Simulation summary

## molybdenum cobalt nickel silicide (MoCoNi₂Si₅) in Imm2, no. 44, (010) slab, 5.7 Å thick layer
PET-OMat-S (machine-learned potential) results
surface energy γ: 1.6 J/m2

## LaPdIn2 in Cmcm, (001) surface, 11.2 Å film
mBEEF results
remark: doubtful: it includes the strain energy of another functional's geometry
surface energy γ: 1.0 J/m2

## RbGeF2Cl in P21/m, (010) surface, 12.0 Å film
DFT-r2SCAN results
surface energy γ: 0.2 J/m2

## Cd₄MnS₄Se in I4̄, no. 82, (100) slab, 18.3 Å thick layer
DFT-HSE06 results
surface energy γ: 0.8 J/m2

## titanium tantalum nitride (Ti₅TaN₆) in C2/m, no. 12, (010) slab, 4.5 Å thick layer
r²SCAN+D3(BJ)-ATM+SOC results
remark: doubtful: it includes the strain energy of another functional's geometry
surface energy γ: 3.2 J/m2

## Y-Ag-Sn compound YAgSn in P6₃mc, no. 186, (101̄0) slab, 4.0 Å thick layer
DFT-PBEsol results
surface energy γ: 1.3 J/m2

## ZrCuGe in Pnma, (001) surface, 14.6 Å film
DFT-r2SCAN results
surface energy γ: 2.1 J/m2

## magnesium cobalt germanide (MgCo₄Ge₆) in I4̄2m, no. 121, (001) slab, 8.6 Å thick layer
DFT-HSE06 results
remark: doubtful: it includes the strain energy of another functional's geometry
surface energy γ: 1.6 J/m2

## cobalt silicide (Co₃Si) in Pmmn, no. 59, (100) slab, 4.0 Å thick layer
DFT-PBEsol results
surface energy γ: 2.2 J/m2

## hafnium nickel phosphide (HfNiP) in P6₃/mmc, no. 194, (112̄0) slab, 5.5 Å thick layer
DFT (LDA) results
remark: doubtful: it includes the strain energy of another functional's geometry
surface energy γ: 2.5 J/m2

## uranium tungsten carbide (UWC₂) in Pnma, no. 62, (001) slab, 5.5 Å thick layer
DFT-PBEsol results
surface energy γ: 3.4 J/m2

## Ca-Y compound Ca₃Y in P4/nmm, no. 129, (100) slab, 9.4 Å thick layer
DFT-HSE06 results
remark: doubtful: it includes the strain energy of another functional's geometry
surface energy γ: 0.6 J/m2

## ordered In₀.₄Al₀.₆Sb in Imm2, no. 44, (100) slab, 8.9 Å thick layer
DFT-r2SCAN results
surface energy γ: 0.5 J/m2

## scandium nickel gallium germanide (Sc₄Ni₂GaGe₄) in C2/m, no. 12, (110) slab, 11.4 Å thick layer
DFT-PBEsol results
surface energy γ: 1.8 J/m2

## Ti5V3C2N2 in Cm, (010) surface, 3.4 Å film
DFT (LDA) results
remark: doubtful: it includes the strain energy of another functional's geometry
surface energy γ: 2.9 J/m2

## Ag-Sn compound Ag₈Sn in I4/mmm, no. 139, (001) slab, 8.1 Å thick layer
HISS results
remark: doubtful: it includes the strain energy of another functional's geometry
surface energy γ: 0.8 J/m2

## Pt-Cu compound Pt₅Cu₄ in I4/mmm, no. 139, (100) slab, 8.1 Å thick layer
DFT-r2SCAN results
surface energy γ: 1.9 J/m2

## V-W-Cr compound V₅W₂Cr in I4/mmm, no. 139, (100) slab, 6.3 Å thick layer
DFT-r2SCAN results
surface energy γ: 3.1 J/m2

## Au-Cu compound Au₆Cu₇ in R3̄m, no. 166, (101̄1) slab, 4.2 Å thick layer
DFT-HSE06 results
remark: doubtful: it includes the strain energy of another functional's geometry
surface energy γ: 1.1 J/m2

## hafnium iridium gallium germanide (Hf₃Ir₃GaGe₂) in P6̄2m, no. 189, (101̄0) slab, 5.6 Å thick layer
DFT-r2SCAN results
surface energy γ: 2.6 J/m2

## Pt2AuAg3 in P-3m1, (0001) surface, 21.2 Å film
DFT-HSE06 results
remark: doubtful: it includes the strain energy of another functional's geometry
surface energy γ: 0.9 J/m2

## magnesium lead sulfide (MgPb₃S₄) in R3̄m, no. 166, (101̄0) slab, 3.5 Å thick layer
PET-OMAD-S (machine-learned potential) results
surface energy γ: 0.5 J/m2

## palladium gold tin antimonide (PdAuSn₆Sb₂) in C2, no. 5, (100) slab, 5.8 Å thick layer
DFT-PBEsol results
remark: doubtful: the cells may differ in a second way, such as a distortion that only some of them made, so their differences needn't come from the stated change
surface energy γ: 0.4 J/m2

## Ti2Co2Cu in P4/mbm, (101) surface, 10.5 Å film
r²SCAN+rVV10 results
remark: doubtful: it includes the strain energy of another functional's geometry
surface energy γ: 2.5 J/m2